Computed values

NaRhSe2 [R-3m, No. 166] / PBEsol / theoretical density 5.868 g/cm3 / average nearest-neighbor distance 2.618 Å / unit-cell edge length a 3.770 Å / cell parameter along the c axis 19.57 Å / average Na-site bond length (6 nearest neighbors) 2.985 Å
Ag3In4Sn [P4mm, No. 99] / r2SCAN / theoretical density 8.452 g/cm3 / average nearest-neighbor distance 3.058 Å / unit-cell edge length a 3.160 Å / cell parameter along the c axis 17.73 Å / first-shell ⟨d⟩ at the Ag site 3.099 Å